compound & space group & theory & atomic volume [A^3/atom] \\
\hline
Na2GaF5 & P4/mmm & PET-MAD-S 1.6 (machine-learned potential) & 14.2 \\
ordered Al$_{0.6}$In$_{0.4}$As & Imm2 & WC & 24.8 \\